RPBE//rev-vdW-DF2 run on reaction Mo(acac)3(g) + 5/4 CH3CH2OH(g) → Mo(s) + 7/2 CH3CCC(CH3)O(g) + 15/4 H2O(g), acac: acetylacetonate (remark: this method missed its lab check, putting depositions too far uphill) finished: electronic energy of reaction = 6.87 eV, free energy of reaction, ΔGr, at 200 °C and a partial pressure of 1 bar for each gas = 1.93 eV, free energy of reaction, ΔGr, at 300 °C and a partial pressure of 1 bar for each gas = 0.97 eV, free energy of reaction, ΔGr, at 400 °C and a partial pressure of 1 bar for each gas = 0.03 eV
RPBE//rev-vdW-DF2 run on the reaction Ni(CH2CHCH2)Cp(g) + 21/2 O2(g) → Ni(s) + 8 CO2(g) + 5 H2O(g) (remark: this method missed its lab check, putting depositions too far uphill) finished: electronic energy of reaction = -44.06 eV, free energy of reaction, ΔGr, at 200 °C and a partial pressure of 1 bar for each gas = -44.42 eV, free energy of reaction, ΔGr, at 300 °C and a partial pressure of 1 bar for each gas = -44.56 eV, free energy of reaction, ΔGr, at 400 °C and a partial pressure of 1 bar for each gas = -44.71 eV
optB88-vdW//rev-vdW-DF2 run on reaction 2 WOCl4(g) + 3 SiH4(g) → W(s) + WO2Cl2(g) + 3 SiCl2(g) + 6 H2(g) (remark: this method missed its lab check, putting depositions too far uphill) finished: electronic energy of reaction = 1.52 eV, free energy of reaction, ΔGr, at 200 °C and a partial pressure of 1 bar for each gas = -2.03 eV, free energy of reaction, ΔGr, at 300 °C and a partial pressure of 1 bar for each gas = -2.69 eV, free energy of reaction, ΔGr, at 400 °C and a partial pressure of 1 bar for each gas = -3.37 eV
rev-vdW-DF2 run on reaction Cu(hfac)(cod)(g) + 3/2 [AlCl3]2(g) + 7/2 H2(g) → CuAl2(s) + Al(hfac)Cl2(g) + cod(g) + 7 HCl(g), cod: 1,5-cyclooctadiene, hfac: hexafluoroacetylacetonate (remark: this method missed its lab check, putting depositions too far uphill) finished: electronic energy of reaction = 6.43 eV, free energy of reaction, ΔGr, at 200 °C and a partial pressure of 1 bar for each gas = 4.18 eV, free energy of reaction, ΔGr, at 300 °C and a partial pressure of 1 bar for each gas = 3.71 eV, free energy of reaction, ΔGr, at 400 °C and a partial pressure of 1 bar for each gas = 3.26 eV
r2SCAN+rVV10//rev-vdW-DF2 run on reaction Ir(CH2CHCH2)(CO)3(g) + 3/4 N2H4(g) → Ir(s) + 3/2 C2H4(g) + 3 CO(g) + H2(g) + 3/4 N2(g) (remark: this method missed its lab check, putting depositions too far uphill) finished: electronic energy of reaction = 2.20 eV, free energy of reaction, ΔGr, at 200 °C and a partial pressure of 1 bar for each gas = -1.28 eV, free energy of reaction, ΔGr, at 300 °C and a partial pressure of 1 bar for each gas = -1.90 eV, free energy of reaction, ΔGr, at 400 °C and a partial pressure of 1 bar for each gas = -2.51 eV
r2SCAN+rVV10//rev-vdW-DF2 run on Pt(CH2CHCH2)2 (g) + 6 (CH3)2NNH2 (g) = Pt (s) + 6 CH3NCH2 (g) + 6 HCN (g) + 11 H2 (g) (remark: this method missed its lab check, putting depositions too far uphill) finished: electronic energy of reaction = 11.58 eV, free energy of reaction, ΔGr, at 200 °C and a partial pressure of 1 bar for each gas = -2.39 eV, free energy of reaction, ΔGr, at 300 °C and a partial pressure of 1 bar for each gas = -4.67 eV, free energy of reaction, ΔGr, at 400 °C and a partial pressure of 1 bar for each gas = -6.98 eV
r2SCAN+rVV10//rev-vdW-DF2 run on the reaction Cu(P(CH3)3)Cp(g) + 7/20 H2O(g) → Cu(s) + 19/20 CpH(g) + P(CH3)3(g) + 1/10 CO2(g) + 3/20 CO(g) (remark: this method missed its lab check, putting depositions too far uphill) finished: electronic energy of reaction = 0.04 eV, free energy of reaction, ΔGr, at 200 °C and a partial pressure of 1 bar for each gas = -0.55 eV, free energy of reaction, ΔGr, at 300 °C and a partial pressure of 1 bar for each gas = -0.66 eV, free energy of reaction, ΔGr, at 400 °C and a partial pressure of 1 bar for each gas = -0.76 eV
r2SCAN+rVV10//rev-vdW-DF2 run on net deposition reaction MoI4(g) + 10/3 SiH3N(CH3)2(g) = MoSi2(s) + 4/3 SiI3N(CH3)2(g) + 2 CH3NCH2(g) + 6 H2(g) (remark: this method missed its lab check, putting depositions too far uphill) finished: electronic energy of reaction = -0.39 eV, free energy of reaction, ΔGr, at 200 °C and a partial pressure of 1 bar for each gas = -3.41 eV, free energy of reaction, ΔGr, at 300 °C and a partial pressure of 1 bar for each gas = -3.94 eV, free energy of reaction, ΔGr, at 400 °C and a partial pressure of 1 bar for each gas = -4.47 eV
r2SCAN+rVV10//rev-vdW-DF2 run on reaction of 5 Mo(N(CH3)2)4 with 3 SiH3CH3, both gaseous, to give solid Mo5Si3 plus 20 CH3NCH2, 13 H2 and 3 CH4 in the gas phase (remark: this method missed its lab check, putting depositions too far uphill) finished: electronic energy of reaction = 14.01 eV, free energy of reaction, ΔGr, at 200 °C and a partial pressure of 1 bar for each gas = -8.15 eV, free energy of reaction, ΔGr, at 300 °C and a partial pressure of 1 bar for each gas = -12.08 eV, free energy of reaction, ΔGr, at 400 °C and a partial pressure of 1 bar for each gas = -16.02 eV
r2SCAN+rVV10//rev-vdW-DF2 run on the reaction NiCp(NO)(g) + SiH4(g) → NiSi(s) + 4/5 CpH(g) + CO(g) + 3/5 H2(g) + NH3(g) (remark: this method missed its lab check, putting depositions too far uphill) finished: electronic energy of reaction = -3.06 eV, free energy of reaction, ΔGr, at 200 °C and a partial pressure of 1 bar for each gas = -3.89 eV, free energy of reaction, ΔGr, at 300 °C and a partial pressure of 1 bar for each gas = -4.08 eV, free energy of reaction, ΔGr, at 400 °C and a partial pressure of 1 bar for each gas = -4.28 eV